## ZnWN2 (P63/mmc)
Boltzmann equation in r2SCAN results
relative coherence contribution to the lattice thermal conductivity at 300 K (r2SCAN): 1.02 %
κph anisotropy ratio (max/min, 300 K, r2SCAN-BTE): 3.22
smallest principal value of the lattice thermal conductivity tensor at 300 K from the Boltzmann transport equation with r²SCAN: 6.91 W/m·K
average frequency-normalised phonon broadening at 300 K at the r2SCAN level: 1.2 %
lattice thermal conductivity (κxx + κyy + κzz)/3 at 300 K (r2SCAN, BTE): 17.16 W/m·K

## RuAs4 (P21/c)
Boltzmann equation in r2SCAN results
relative coherence contribution to the lattice thermal conductivity at 300 K (r2SCAN): 2.14 %
κph anisotropy ratio (max/min, 300 K, r2SCAN-BTE): 1.23
smallest principal value of the lattice thermal conductivity tensor at 300 K from the Boltzmann transport equation with r²SCAN: 11.00 W/m·K
average frequency-normalised phonon broadening at 300 K at the r2SCAN level: 0.3 %
lattice thermal conductivity (κxx + κyy + κzz)/3 at 300 K (r2SCAN, BTE): 12.47 W/m·K

## Cd3InAlO6 (R3m)
Boltzmann equation in r2SCAN results
relative coherence contribution to the lattice thermal conductivity at 300 K (r2SCAN): 3.49 %
κph anisotropy ratio (max/min, 300 K, r2SCAN-BTE): 3.49
smallest principal value of the lattice thermal conductivity tensor at 300 K from the Boltzmann transport equation with r²SCAN: 2.43 W/m·K
average frequency-normalised phonon broadening at 300 K at the r2SCAN level: 2.2 %
lattice thermal conductivity (κxx + κyy + κzz)/3 at 300 K (r2SCAN, BTE): 6.46 W/m·K

## Ba3(BO3)As (P63/mmc)
Boltzmann equation in r2SCAN results
relative coherence contribution to the lattice thermal conductivity at 300 K (r2SCAN): 8.00 %
average frequency-normalised phonon broadening at 300 K at the r2SCAN level: 3.5 %

## OsP4 (P21/c)
Boltzmann equation in r2SCAN results
relative coherence contribution to the lattice thermal conductivity at 300 K (r2SCAN): 1.12 %
κph anisotropy ratio (max/min, 300 K, r2SCAN-BTE): 1.31
smallest principal value of the lattice thermal conductivity tensor at 300 K from the Boltzmann transport equation with r²SCAN: 20.99 W/m·K
average frequency-normalised phonon broadening at 300 K at the r2SCAN level: 0.3 %
lattice thermal conductivity (κxx + κyy + κzz)/3 at 300 K (r2SCAN, BTE): 24.70 W/m·K

## Y2FeCrO6 (P21/c)
Boltzmann equation in r2SCAN results
relative coherence contribution to the lattice thermal conductivity at 300 K (r2SCAN): 8.29 %
average frequency-normalised phonon broadening at 300 K at the r2SCAN level: 2.1 %

## AgCuHgSiS4 (I-4)
Boltzmann equation in r2SCAN results
relative coherence contribution to the lattice thermal conductivity at 300 K (r2SCAN): 18.03 %
κph anisotropy ratio (max/min, 300 K, r2SCAN-BTE): 1.75
smallest principal value of the lattice thermal conductivity tensor at 300 K from the Boltzmann transport equation with r²SCAN: 0.52 W/m·K
average frequency-normalised phonon broadening at 300 K at the r2SCAN level: 5.1 %
lattice thermal conductivity (κxx + κyy + κzz)/3 at 300 K (r2SCAN, BTE): 0.78 W/m·K

## SrCaCoN2 (C2/m)
Boltzmann equation in r2SCAN results
relative coherence contribution to the lattice thermal conductivity at 300 K (r2SCAN): 5.40 %
average frequency-normalised phonon broadening at 300 K at the r2SCAN level: 2.5 %

## LuFe2ScO6 (P3)
Boltzmann equation in r2SCAN results
relative coherence contribution to the lattice thermal conductivity at 300 K (r2SCAN): 9.42 %
average frequency-normalised phonon broadening at 300 K at the r2SCAN level: 2.0 %

## BaCaSi (Pnma)
Boltzmann equation in r2SCAN results
relative coherence contribution to the lattice thermal conductivity at 300 K (r2SCAN): 5.46 %
κph anisotropy ratio (max/min, 300 K, r2SCAN-BTE): 1.25
smallest principal value of the lattice thermal conductivity tensor at 300 K from the Boltzmann transport equation with r²SCAN: 1.82 W/m·K
average frequency-normalised phonon broadening at 300 K at the r2SCAN level: 2.0 %
lattice thermal conductivity (κxx + κyy + κzz)/3 at 300 K (r2SCAN, BTE): 2.02 W/m·K

## diopside (calcium magnesium metasilicate) (C2/c)
Boltzmann equation in r2SCAN results
relative coherence contribution to the lattice thermal conductivity at 300 K (r2SCAN): 7.13 %
κph anisotropy ratio (max/min, 300 K, r2SCAN-BTE): 1.76
smallest principal value of the lattice thermal conductivity tensor at 300 K from the Boltzmann transport equation with r²SCAN: 5.95 W/m·K
average frequency-normalised phonon broadening at 300 K at the r2SCAN level: 1.2 %
lattice thermal conductivity (κxx + κyy + κzz)/3 at 300 K (r2SCAN, BTE): 7.74 W/m·K
expt.: thermal conductivity 4.27 W/(m K) (diopside, polycrystal, 293 K, natural aggregate, density 3.24 g/cm3)

## NaAlH4 (I41/a)
Boltzmann equation in r2SCAN results
relative coherence contribution to the lattice thermal conductivity at 300 K (r2SCAN): 11.45 %
κph anisotropy ratio (max/min, 300 K, r2SCAN-BTE): 1.25
smallest principal value of the lattice thermal conductivity tensor at 300 K from the Boltzmann transport equation with r²SCAN: 2.48 W/m·K
average frequency-normalised phonon broadening at 300 K at the r2SCAN level: 2.9 %
lattice thermal conductivity (κxx + κyy + κzz)/3 at 300 K (r2SCAN, BTE): 2.90 W/m·K